{"compound": "PtCu2", "space_group": "P-3m1", "method": "AM05", "cell volume per atom [Å^3/atom]": 12.7}